AlH2(hfac) adsorbed on Al-terminated θ-CuAl2(001), hfac: hexafluoroacetylacetonate; rev-vdW-DF2; zero-point energy change on adsorption -0.02 eV; net Bader charge on the adsorbate -1.94 e; work function change on adsorption (one adsorbate per 1.83 nm²) 0.21 eV; highest harmonic wavenumber of the adsorbate 3102 cm-1
rutile (TiO₂), H(O) center; r²SCAN; unpaired electrons (charge +1) 0.0; unpaired electrons (charge 0) 1
gas-phase dissociative ionization e⁻ + SiH3(OSiMe3) → SiH3⁺ + OSiMe3 + 2 e⁻; r2SCAN-D4//ωB97X-D3(BJ) (remark: not checked against measurements); thermochemical threshold energy at 0 K 13.50 eV
AlCl₂I* → AlCl₂* + I* on Al/Ir-terminated IrAl(110); optB88-vdW//rev-vdW-DF2 (remark: the same calculation in rev-vdW-DF2 missed its lab check); activation barrier from the adsorbed reactant 0.01 eV; energy of the transition state relative to the gas-phase reactant -2.63 eV
bare (010) surface of NiSi (space group Pnma, b < a and b < c), surface Si atom (bonded to 4 Ni and Si, and to N of the adsorbate; level with the adsorbate-free surface's top heavy atom) beside intact adsorbed HNEtMe, adsorbed at an areal density of 0.89/nm²; r2SCAN on r2SCAN+rVV10 geometries (remark: the thin slab distorts; the surface is metastable, as it has a lower form); Bader charge of Si (ground state) 0.74 e; Bader charge of Si (with the core hole, counting its charge) 0.00 e
hexagonal TaN [P6̄2m], fluorine trapped by the nitrogen vacancy, F at a site neighboring 5 Ta; PBEsol on rescaled r2SCAN geometries (remark: not checked against measurements); binding energy of interstitial F to the vacancy (positive if they attract, without zero-point energy) 0.26 eV; binding energy of interstitial F to the vacancy (positive if they attract, with zero-point energy from r2SCAN) 0.31 eV
HfO2 [Pca21], vacancy of Hf, charge -3, spin 1/2, about C1 symmetry, nucleus: Hf with 7 O at 2.02 to 2.24 Å, 2.11 Å from the atom with the most spin; HSE (remark: this charge is never the stable one; the electron may be partly the host's own; the isotropic part lacks core polarization); principal ¹⁷⁷Hf hyperfine value (smallest in size) -19.0 MHz; principal ¹⁷⁷Hf hyperfine value (middle in size) -21.7 MHz; principal ¹⁷⁷Hf hyperfine value (largest in size) -22.4 MHz
CuAu-I Ga₀.₅Al₀.₅As, Ti(Ga) center, atomically ordered alloy; DD-RSH-CAM (remark: this method missed its lab check); highest stable charge 1 e; lowest stable charge -1 e
gaseous ZnMe(OMe), name: methoxo(methyl)zinc; binary-encounter-Bethe (BEB) theory on Hartree-Fock orbitals with an ωB97M-V threshold (remark: not checked against measurements); electron-impact ionization rate coefficient (Maxwellian electrons, kT = 2 eV) 2.3e-16 m³/s; electron-impact ionization rate coefficient (Maxwellian electrons, kT = 3 eV) 1.9e-15 m³/s; electron-impact ionization rate coefficient (Maxwellian electrons, kT = 5 eV) 1.2e-14 m³/s; electron-impact ionization rate coefficient (Maxwellian electrons, kT = 10 eV) 6.6e-14 m³/s
amorphous Ga2O3, O atom (bonded to 3 Ga; 2.91 Å from the defect) at an O vacancy (charge +2; the missing O was bonded to 3 Ga; nearest metals Ga at 1.8 Å, Ga at 2.2 Å, Ga at 2.4 Å, Ga at 2.4 Å and Ga at 3.2 Å); LAK on r2SCAN geometries (remark: such values missed their lab check; a learned potential made the glass; includes a lasting rearrangement of the glass); quadrupole coupling C_Q of ¹⁷O 5.18 MHz
single Pt atom on freestanding graphene with a divacancy whose 4 edge carbons each bind a single H; r2SCAN+rVV10 (remark: this method missed its lab check; the highest hop lies on one face, not in the crossing); energy relative to the free atom (at the transition state for passing through) -1.46 eV; energy relative to bulk Pt (at the transition state for passing through) 4.65 eV; energy relative to an adatom on the pristine sheet (at the transition state for passing through) 0.29 eV
O interstitial in amorphous In-Ga-O (In:Ga = 1:5), at a site where it relaxes in charge state 0 to a peroxide ion, with O–Ga bonds of 1.93 and 2.01 Å on one O and 1.94 and 2.18 Å on the other; HISS (remark: a learned potential made the glass; not checked against measurements, and a related check on crystals missed; one site in one model); transition level below conduction band (0/-2) 1.84 eV; transition level above valence band (0/-2) 2.38 eV
Si, Tiᵢ center, charge +2, spin 1, about C3v symmetry, nucleus: Si with 4 Si at 2.34 to 2.42 Å and 1 Ti at 2.51 Å, 2.51 Å from the atom with the most spin; r2SCAN on HSE06 geometries; net spin on the atom (in its Voronoi cell) 0.056 electrons
InGaZnO4 [P2/m], vacancy of O, Ga and Zn ordered in rows, charge 0, on the O site with 2 Ga at 1.88 to 2.15 Å and 2 Zn at 1.97 Å, atom: Zn with 4 O at 2.01 to 2.28 Å, 1.7 Å from the defect; HSE06 ΔSCF on r2SCAN geometries (remark: such values missed their lab check, which had only other elements); core-level Zn 2p binding-energy shift (relative to the perfect crystal) 0.16 eV
BF₃ on Mo(111); detailed balance with unit sticking on r2SCAN+rVV10//rev-vdW-DF2 (remark: the same calculation in rev-vdW-DF2 missed its lab check on binding energies); log10 of the desorption rate constant in s⁻¹ (200 °C) 0.9; log10 of the desorption rate constant in s⁻¹ (300 °C) 3.6; log10 of the desorption rate constant in s⁻¹ (400 °C) 5.4
amorphous In-Ga-Zn-O (In:Ga:Zn = 2:1:2), O atom (bonded to 2 Ga and 2 Zn; 2.47 Å from the defect) at interstitial H (charge +1; as a hydroxyl; nearest metals Ga at 2.3 Å, Zn at 2.5 Å, In at 2.5 Å, Ga at 2.6 Å and Zn at 2.9 Å); LAK on r2SCAN geometries (remark: such values missed their lab check; a learned potential made the glass); quadrupole coupling C_Q of ¹⁷O 2.40 MHz
O-doped wurtzite Al₀.₇₅Sc₀.₂₅N with O on 6.25% of anion sites and charge-compensating vacancies on 2.08% of cation sites, (0001) growth plane, 0% biaxial strain, disorder represented by a single quasi-random Al₃₅Sc₁₂N₄₅O₃ supercell; r2SCAN+rVV10; density 3.330 g/cm³; effective polar phonon frequency (perpendicular to c) 623 cm-1; effective polar phonon frequency (along c) 516 cm-1
MoF₅ + SiH₂Cl₂ → MoClF₄ + SiH₂ClF ligand-exchange transition state in the gas phase, S = 1/2 pathway; ωB97X-D3(BJ); magnitude of the imaginary frequency 177 cm-1; total Hirshfeld charge on the first reactant's atoms 0.00 e; net spin population on the first reactant's atoms 0.96
elementary step CH₃C(CH₂)CH₂* + O* → CH₃C(CH)CH₂* + OH* on W(110); RPBE//rev-vdW-DF2 (remark: not checked against measurements); reaction energy (each species adsorbed separately) 0.80 eV
Si vacancy near the interface of SiO2 on Si(001) under 1.5% biaxial tension, 2.1 Å deep on the Si side of interface 1, 4 Si bonds at the site; HSE (remark: one site in one model; this method missed its lab check); isotropic Si-29 hyperfine coupling of the atom with the most spin (charge state -1) -224.6 MHz
wurtzite ZnO with Cd on 25% of the cation sites, (0001) film at -2% biaxial strain, one quasi-random Zn36Cd12O48 cell; r²SCAN (remark: not checked against measurements); electromechanical coupling kt² 5.9 %
gaseous InCl2(OSiMe3); PBE0-D3(BJ); shortest In-Cl distance (centre to ligand) 2.294 Å; longest In-Cl distance (centre to ligand) 2.309 Å; In-O distance (centre to ligand) 1.945 Å; intrinsic atomic orbital charge on the central In 1.15 e; Bader charge on the central In 1.72 e
an isolated pair of neutral Ar and Ba atoms, lowest electronic state found, relative to the separate atoms; scalar-relativistic CCSD(T) (remark: not checked against measurements); interaction energy (0.9 Å apart) 274.1 eV; interaction energy (1 Å apart) 192.1 eV; interaction energy (1.1 Å apart) 135.2 eV; interaction energy (1.2 Å apart) 94.90 eV; interaction energy (1.3 Å apart) 67.48 eV; interaction energy (1.4 Å apart) 48.97 eV
the gas-phase ligand exchange WCl5 + SiH(CH3)3 → WHCl4 + SiCl(CH3)3; ωB97X-D3(BJ); activation entropy at 298 K and 1 bar (from separated reactants, doublet path) -171.6 J/(mol K); zero-point contribution to the activation enthalpy (from separated reactants, doublet path) 4.9 kJ/mol